Computed values

Ba$_{2}$InMg$_{3}$ (space group R$\bar{3}$m, no. 166) by DFT-r2SCAN → wavelength (dip in reflectance) 440 nm, reflectance (dip in reflectance) 48 %
Ba2Pd4Sb3P (space group P-4m2) by DFT-r2SCAN → wavelength (dip in reflectance) 470 nm, reflectance (dip in reflectance) 22 %
AlMn$_{4}$Ti$_{5}$ (space group P4/mmm, no. 123) by DFT-r2SCAN → wavelength (dip in reflectance) 460 nm, reflectance (dip in reflectance) 52 %
MnPdCu2 (space group P4/mmm) by DFT-r2SCAN → wavelength (dip in reflectance) 650 nm, reflectance (dip in reflectance) 57 %
GeRuY (space group I4/mmm, no. 139) by DFT-r2SCAN → wavelength (dip in reflectance) 660 nm, reflectance (dip in reflectance) 48 %
BaIrSi (space group Cmce, no. 64) by DFT-r2SCAN → wavelength (dip in reflectance) 520 nm, reflectance (dip in reflectance) 34 %
Cu$_{2}$PSe$_{3}$ (space group Imm2, no. 44) by DFT-r2SCAN → wavelength (dip in reflectance) 480 nm, reflectance (dip in reflectance) 30 %
AlCu$_{2}$SiY (space group I4mm, no. 107) by DFT-r2SCAN → wavelength (dip in reflectance) 480 nm, reflectance (dip in reflectance) 40 %
Zr2GeSb (space group R-3m) by DFT-r2SCAN → wavelength (dip in reflectance) 440 nm, reflectance (dip in reflectance) 45 %
HfRuSi$_{2}$ (space group Immm, no. 71) by DFT-r2SCAN → wavelength (dip in reflectance) 450 nm, reflectance (dip in reflectance) 40 %
Al$_{4}$Au$_{2}$GaLa (space group P4/nmm, no. 129) by DFT-r2SCAN → wavelength (dip in reflectance) 690 nm, reflectance (dip in reflectance) 46 %
Al$_{6}$Ga$_{12}$W (space group R$\bar{3}$, no. 148) by DFT-r2SCAN → wavelength (dip in reflectance) 420 nm, reflectance (dip in reflectance) 69 %
BaGeSrZn (space group F$\bar{4}$3m, no. 216) by DFT-r2SCAN → wavelength (dip in reflectance) 610 nm, reflectance (dip in reflectance) 52 %
In$_{5}$Ir$_{2}$Zr$_{4}$ (space group P2/m, no. 10) by DFT-r2SCAN → wavelength (dip in reflectance) 400 nm, reflectance (dip in reflectance) 47 %
CInMnSc$_{2}$ (space group P4/mmm, no. 123) by DFT-r2SCAN → wavelength (dip in reflectance) 510 nm, reflectance (dip in reflectance) 43 %
Co$_{2}$Fe$_{3}$Ti$_{4}$ (space group P$\bar{3}$m1, no. 164) by DFT-r2SCAN → wavelength (dip in reflectance) 580 nm, reflectance (dip in reflectance) 50 %